Simulation summary

Within r²SCAN+rVV10, wurtzite AlN with 8.33% Zn and 8.33% Ti on the cation sublattice ((0001) film at -1% biaxial strain, one quasi-random Al40Zn4Ti4N48 cell) is found to have an effective number of nearest neighbors of Al of 4.0, a mean bond length at Al sites of 1.880 Å, an effective number of nearest neighbors of Zn of 4.0, a mean bond length at Zn sites of 2.015 Å, an effective number of nearest neighbors of Ti of 4.0 and a mean bond length at Ti sites of 1.914 Å.

Within r²SCAN+rVV10, wurtzite Al0.75Sc0.25N with O on 6.25% of the anion sites and compensating vacancies on 2.08% of the cation sites ((0001) film at -2% biaxial strain, one quasi-random Al35Sc12N45O3 cell) is found to have an effective number of nearest neighbors of Al of 4.0, a mean bond length at Al sites of 1.880 Å, an effective number of nearest neighbors of Sc of 4.0, a mean bond length at Sc sites of 2.055 Å, an effective number of nearest neighbors of N of 3.8 and a mean bond length at N sites of 1.910 Å.

Within r²SCAN+rVV10, wurtzite AlN with 8.33% Ca and 8.33% Hf on the cation sublattice ((0001) film at +1% biaxial strain, one quasi-random Al40Ca4Hf4N48 cell) is found to have an effective number of nearest neighbors of Al of 3.9, a mean bond length at Al sites of 1.909 Å, an effective number of nearest neighbors of Ca of 4.0, a mean bond length at Ca sites of 2.261 Å, an effective number of nearest neighbors of Hf of 4.1 and a mean bond length at Hf sites of 2.059 Å.

Within r²SCAN+rVV10, layered hexagonal (held flat) AlN with In on 16.7% of the cation sites (clamped to the wurtzite phase's (0001) plane at -2% biaxial strain, one quasi-random Al40In8N48 cell) is found to have an effective number of nearest neighbors of Al of 3.2, a mean bond length at Al sites of 1.781 Å, an effective number of nearest neighbors of In of 3.3, a mean bond length at In sites of 1.999 Å, an effective number of nearest neighbors of N of 3.1 and a mean bond length at N sites of 1.798 Å.